We ran optB88-vdW//rev-vdW-DF2 on cyclic CH(O)CHCHCHCHCH adsorbed on the Mo(110) surface (remark: the same calculation in rev-vdW-DF2 missed its lab check) and found that its formation energy (against H2O(g), CH4(g) and H2(g)) is 3.95 eV.
We ran r2SCAN+rVV10 on a 5-atom Ir cluster on α-cristobalite SiO2(101) with 4.9 single silanols per nm² (unreacted with the surface) (remark: this method missed its lab check; may include a change of the surface itself; rests on an intact structure that is metastable against reacting with the surface; the program warned about an electronic state; the flat form isn't level) and found that its energy of the heaped or upright form less the flat-lying form is -0.21 eV.
When As_{O} in monoclinic zirconia (space group P2_1/c) (+1 charge state, on the oxygen site with 3 zirconium neighbors between 2.05 and 2.16 Å) is calculated with r²SCAN (remark: such values missed their lab check), the initial-state O 1s binding-energy shift from the perfect crystal (one atom 2.2 Å from the defect's centre) is 1.31 eV, the initial-state O 1s binding-energy shift from the perfect crystal (one atom 2.7 Å from the defect's centre, the 3rd highest in value of 3 sorts there) is 0.15 eV, the initial-state O 1s binding-energy shift from the perfect crystal (one atom 2.7 Å from the defect's centre, the 2nd highest in value of 3 sorts there) is 0.36 eV, the initial-state O 1s binding-energy shift from the perfect crystal (one atom 2.7 Å from the defect's centre, the highest in value of 3 sorts there) is 0.43 eV, the initial-state O 1s binding-energy shift from the perfect crystal (one atom 2.8 Å from the defect's centre) is 0.33 eV and the initial-state O 1s binding-energy shift from the perfect crystal (one atom 2.9 Å from the defect's centre, the lower in value of 2 sorts there) is -0.08 eV.
We ran r²SCAN on the Σ77 (645)[11-2] symmetric tilt grain boundary in fcc Ir (remark: this method missed its lab check) and found that its grain boundary energy is 1.589 J/m² and its excess volume per area is 0.28 Å.
We ran CCSD(T)//ωB97X-D3(BJ) on the gas-phase electron-impact dissociative ionization e + WO(OH)2 → WO(OH)⁺ + OH + 2e (remark: not checked against measurements) and found that its thermochemical threshold energy at 0 K is 13.41 eV.
When the aqueous equilibrium [Mg(H2O)6]²⁺ + C2H4NO2⁻ ⇌ [Mg(C2H4NO2)(H2O)4]⁺ + 2 H2O (ligand, in any protonation state: glycinate) is calculated with ωB97M-V/C-PCM//B3LYP-D4 with no outer waters (remark: the same calculation in ωB97M-V/SMD missed its lab check), the log10 of the binding constant at 25 °C is 12.9.
We ran r2SCAN+rVV10 on the reaction Si3H8(g) → SiH(SiH3)2* + H* (dissociative adsorption) at two neighbouring rebonded atoms at a step's foot (bare Si and bare Si) on otherwise H-terminated Si(001)-(2×1) with rebonded SB steps (in-plane supercell area 4.73 nm²) and found that its length of the new Si-Si bond in the product is 2.34 Å and its length of the new H-Si bond in the product is 1.49 Å.
When Fe_{Ti} in rutile titanium dioxide (charge +1, spin 3/2, about C2v symmetry, nucleus: O with 3 Ti at 1.88 to 2.20 Å, 4.34 Å from the atom with the most spin) is calculated with HSE06 (remark: this charge is never the stable one; the ground state is unsure), the principal ¹⁷O hyperfine value (smallest in size) is 0.05 MHz, the principal ¹⁷O hyperfine value (middle in size) is -0.09 MHz, the principal ¹⁷O hyperfine value (largest in size) is 1.40 MHz and the core-polarization part of the isotropic ¹⁷O hyperfine coupling is -0.39 MHz.
We ran optB88-vdW//rev-vdW-DF2 on CH3CH2CH2CH2* on ScSi(010) (Sc/Si termination, cell with c < a < b) (remark: the same calculation in rev-vdW-DF2 missed its lab check) and found that its formation energy (against CH4(g) and H2(g)) is 1.69 eV.
We ran r2SCAN+rVV10 on Al-doped polar orthorhombic Hf0.5Zr0.5O2 (Pca2₁) with Al on 12.5% of cation sites and charge-compensating vacancies on 3.12% of O sites ((001) film, biaxial strain ε = 0%, one quasi-random cation arrangement in a Hf14Zr14Al4O62 cell) (remark: not checked against measurements; a more distorted form of the stress-free polar phase is lower) and found that its lattice constant a is 5.228 Å, its lattice constant b is 4.997 Å and its lattice constant c is 5.031 Å.
We ran ωB97X-D3(BJ) on the gas-phase protolysis NbCl5 + HN(CH3)2 → Nb(N(CH3)2)Cl4 + HCl and found that its activation entropy at 298 K and 1 bar (from separated reactants, singlet path) is -166.1 J/(mol K) and its zero-point contribution to the activation enthalpy (from separated reactants, singlet path) is -9.3 kJ/mol.
When gaseous TaCl3(NMe2) (name: trichloro(dimethylamido)tantalum) is calculated with r2SCAN-D4//ωB97X-D3(BJ) (remark: not checked against measurements), the vertical ionization energy is 6.72 eV, the adiabatic ionization energy is 6.30 eV and the vertical electron affinity is 0.50 eV.